formula  space group  system  theory  result
C15H14FNO2  No. 2  -  r²SCAN+rVV10  volume 9.1 Å^3/atom
Gd3IO8  No. 63  -  r²SCAN shifted to the HSE06 gap  real part of the refractive index for E ∥ a at 589 nm 2.05; refractive index along the b axis at 589 nm 2.04; refractive index n in the crystallographic c direction at λ = 589 nm 2.05
MnF6  No. 2  -  r²SCAN+U+rVV10  Mn atomic magnetic moment μ(Mn) 1.80 Bohr magnetons
CuMnAu2O6  No. 15  -  r²SCAN+U  nearest-neighbour Cu–O distance 1.84 Å; nearest-neighbour Mn–O distance 1.91 Å; nearest-neighbour Au–O distance 1.93 Å
NaInF3  C2/m  -  r²SCAN  r2SCAN band gap without spin-orbit coupling 2.78 eV
LaPoCl  P4/nmm  -  HSE06  computed energy gap 0.93 eV
KTl2PdF6  No. 14  -  r²SCAN  formation energy per atom -2.02 eV per atom
CoPtSnO6  No. 102  -  r²SCAN+U  ratio of bulk modulus to shear modulus 2.50; longitudinal speed of sound 6.54 km s⁻¹; shear wave velocity 3.34 km s⁻¹; average elastic wave velocity v_m 3.74 km s⁻¹; Debye temperature (Θ_D) 500 K; minimum lattice thermal conductivity κ_min 1.5 W m-1 K-1
Rh4Ir4Pt  No. 139  Ir-193 Mossbauer data  r²SCAN  δ_IS (Ir, rel. to Ir metal) 0.28 mm/s
Cs3CrF6  No. 12  -  r²SCAN+U shifted to the HSE06 gap  photon energy at which the direct absorption coefficient reaches 1 μm⁻¹ 7.96 eV; computed E_onset − E_g 1.98 eV; photon energy at which the direct absorption coefficient reaches 10 μm⁻¹ 8.57 eV; direct optical absorption coefficient α at λ = 589 nm 0.00 per μm; ideal solar cell efficiency for a 0.5 μm thick absorber with direct absorption only 0.0 %
BaCa2Sb2  No. 164  -  HSE06  computed energy gap 1.73 eV
Tl2SrPuS4  No. 10  -  r²SCAN+rVV10  energy above the convex hull 37 meV per atom; cohesive energy 4.29 eV per atom; crystal density 6.58 g/cm3; ΔE_f with SOC -1.427 eV per atom
Cs3EuF6  No. 166  -  r²SCAN  Eu atomic magnetic moment μ(Eu) 5.88 Bohr magnetons
Sc2TiAl9  No. 123  -  r²SCAN  elastic modulus c11 204 GPa; elastic modulus c12 48.1 GPa; elastic modulus c13 49.6 GPa; elastic modulus c33 203 GPa; elastic modulus c44 79.7 GPa; elastic modulus c66 77.5 GPa
BaHg(SeO4)2  No. 148  -  r²SCAN  formation energy per atom -1.21 eV per atom
CdInIBr4  C2/m  -  r²SCAN+rVV10  occupied I 5p band center relative to the valence band maximum -1.25 eV; electron occupation of the 4p subshell per bromine atom 5.4; occupied Br 4p band center relative to the valence band maximum -1.70 eV
Rb3AgSe4  Immm  -  HSE06  computed energy gap 0.37 eV
LaPt2Ga  No. 62  -  r²SCAN  electron occupation of the 5d subshell per lanthanum atom 2.1; band center ε_5d − E_F of occupied La states -3.05 eV; electron occupation of the 4f subshell per lanthanum atom 0.2; band center ε_4f − E_F of occupied La states -2.33 eV; electron occupation of the 5d subshell per platinum atom 9.0; band center ε_5d − E_F of occupied Pt states -3.27 eV
CaLa2Mg3  P4/mmm  -  r²SCAN  intraband plasma frequency 2.72 eV; √⟨v_F²⟩ 3.54 ×10⁵ m/s; interconnect figure of merit ρλ 25.2 ×10⁻¹⁶ Ω m²; minimum plasma energy ħω_p 2.71 eV; ω_p,max 2.74 eV; resistivity–mean free path product along the best axis 24.7 ×10⁻¹⁶ Ω m²
Yb2O2Se  No. 164  -  r²SCAN  reflectance at 450 nm 13 %; reflectance at 550 nm 12 %; reflectance at 633 nm 11 %; reflectance at 650 nm 11 %
PdCuAu5  No. 65  -  r²SCAN  real dielectric function ε_1(633 nm) -8.6; imaginary permittivity ε″ at 633 nm 13
Na4OsH6  No. 167  -  r²SCAN shifted to the HSE06 gap  n_∞ 1.88; electronic dielectric constant 3.52; n(589 nm) 1.94; long-wavelength refractive-index anisotropy 0.017; double refraction for 589 nm light 0.021; ν_d 18
LiTeF5  Cc  -  r²SCAN  lithium electric field gradient (V_zz) 0.046 ×10²¹ V/m²; electric field gradient asymmetry η at the lithium nucleus 0.97; Li quadrupolar coupling constant C_Q (absolute value) 0.044 MHz; highest nuclear quadrupole resonance frequency of lithium 0.025 MHz; tellurium electric field gradient (V_zz) -44.0 ×10²¹ V/m²; electric field gradient asymmetry η at the tellurium nucleus 0.06
C4H18N2O9P2Zn  No. 2  -  r²SCAN+rVV10  bulk modulus B_0 28 GPa